First-principles data

Compound	Space group	System	Method	Result
triclinic W2CuCaO8	P-1	neutral antisite Cu on the W sublattice, 36-atom cell	PBEsol	total spin magnetic moment of the cell 2 μ_B; largest on-site spin moment 0.553 μ_B
monoclinic Mo2W3S5Se5	Cm	two-dimensional crystal, 1 layer	r2SCAN+D3(BJ)-ATM	formation energy per atom -0.79 eV per atom